We ran r2SCAN+rVV10 on F2 on W(110) precovered with 0.5 ML O in threefold hollow sites, (2×1) cell (coverage 0.88 per nm², reacted: split into 2 × F (on W), 1 F-F bond opened) and found that its shortest bond length between an F atom of the adsorbate and an W atom of the surface is 2.10 angstrom.